DFT results

Compound & Space group & System & Functional & Remark & Workfunction [eV] \\
\hline
Sc$_3$Ru$_2$Al & #123 & (101) surface plane, 6.1 Å slab & HISS & - & 3.63 \\
VRu4Ge3 & I4/mmm & (100) surface, 10.6 Å film & r2SCAN & - & 4.71 \\
VPd$_3$ & #221 & (111) surface plane, 6.6 Å slab & HSE06 & - & 4.66 \\
Zr$_3$RhN & - & (110) film, thickness: approx. 9 Å, indexing: ordered cell, substitution: Sn for outermost Zr & PBEsol & - & 4.27 \\
Co$_3$Ni & #194 & (10$\bar{1}$0) surface plane, 8.5 Å slab & HSE06 & doubtful: the cells may be in different spin or electronic states, so their differences needn't come from the stated change & 4.77 \\
LaCoNiP$_2$ & - & (100) film, about 8 Å thick, with yttrium in place of the outermost lanthanum & BLYP & - & 3.64 \\
Sc3SeS2 & Immm & (001) surface, 5.6 Å film & HSE06 & - & 2.65 \\
FeSb$_2$O$_6$ & - & (100) film, about 9 Å thick, with selenium in place of the outermost oxygen & PBEsol & - & 5.37 \\